DFT results

## (101)-oriented α-cristobalite SiO$_{2}$ with 4.9 × 10¹⁴ surface Si-CH$_{3}$ groups/cm², surface Si atom (bonded to 3 O, and to F of the adsorbate; 2.3 Å below the adsorbate-free surface's top heavy atom) beside reacted ClF3 (split into ClF (with no bond to the surface), CH3F (with CH3 from the slab, with no bond to the surface) and F (on Si)), coverage 0.61 per nm²
HSE06 ΔSCF on r²SCAN+rVV10 geometries results
remark: its lab check passed, but had no case like this; other products may be lower
Si 2p3/2 core-electron binding energy (CEBE) from the adsorbate-free substrate's vacuum level on a scale anchored to one measured line: 108.27 eV
binding energy offset of the silicon 2p3/2 photoemission peak from the substrate's own peak: 0.81 eV

## H/Si(100)-(2×1) (1 ML, one H per dimer atom), Si atom (in F2Si; bonded to 2 F, and to 2 Si of the surface) of reacted SiF2 (inserted into a surface Si-Si bond), coverage 0.85 per nm²
HSE06 ΔSCF on r²SCAN+rVV10 geometries results
remark: its lab check passed, but had no case like this; other products may be lower
Si 2p3/2 core-electron binding energy (CEBE) from the adsorbate-free substrate's vacuum level on a scale anchored to one measured line: 106.34 eV
binding energy offset of the silicon 2p3/2 photoemission peak from the substrate's own peak: 2.43 eV

## bare CoSi2(111), ending in a Si-Co-Si trilayer, surface Si atom (bonded to 3 Co and 3 Si, and to Cl of the adsorbate; level with the adsorbate-free surface's top heavy atom) beside reacted Si2Cl6 (split into Cl5Si2 (on Co) and Cl (on Co and Si)), coverage 0.91 per nm²
RPBE ΔSCF on r²SCAN+rVV10 geometries results
remark: its lab check passed, but had no case like this; other products may be lower
binding energy E$_{b}$ of the silicon 2p3/2 level with respect to the Fermi energy after calibration to one experimental line: 99.68 eV
binding energy offset of the silicon 2p3/2 photoemission peak from the substrate's own peak: 0.19 eV

## β-Si3N4(0001) with 6.0 NH2 and 6.0 NH per nm², Si atom (in C4H11NSi; bonded to 2 H and N, and to N of the surface) of the adsorbed product of the step N-SiH2(NEt2)* + H → N-SiH2(NEtCHMe)* + H2 (earlier: SiH2(NEt2)2 binds at N-H and loses NEt2 as HNEt2), coverage 0.67 per nm²
PBEsol ΔSCF on r²SCAN+rVV10 geometries results
remark: its lab check passed, but had no case like this; the product may have lower forms
Si 2p3/2 core-electron binding energy (CEBE) from the adsorbate-free substrate's vacuum level on a scale anchored to one measured line: 105.06 eV
binding energy offset of the silicon 2p3/2 photoemission peak from the substrate's own peak: 0.51 eV

## NiSi(010) (clean surface, Pnma indexing, b = shortest axis), Si atom (bonded to 4 H, and to 2 Ni of the surface) of intact adsorbed SiH4, coverage 0.89 per nm²
r²SCAN ΔSCF on r²SCAN+rVV10 geometries results
remark: its lab check passed, but had no case like this; the thin slab distorts; the surface is metastable, as it has a lower form; at best metastable, as a reacted form is lower
binding energy E$_{b}$ of the silicon 2p3/2 level with respect to the Fermi energy after calibration to one experimental line: 100.16 eV
binding energy offset of the silicon 2p3/2 photoemission peak from the substrate's own peak: 0.60 eV
initial-state contribution to the Si 2p3/2 core-level shift relative to the substrate peak: -0.20 eV
screening component of the substrate-referenced silicon 2p3/2 binding-energy shift: 0.80 eV

## (2×2)-O/Ru(0001) (0.25 ML, hcp hollow), Si atom (bonded to 2 C and 2 Cl) of intact adsorbed SiMe2Cl2, coverage 0.99 per nm²
PBEsol ΔSCF on r²SCAN+rVV10 geometries results
remark: its lab check passed, but had no case like this; at best metastable, as a reacted form is lower
binding energy E$_{b}$ of the silicon 2p3/2 level with respect to the Fermi energy after calibration to one experimental line: 101.78 eV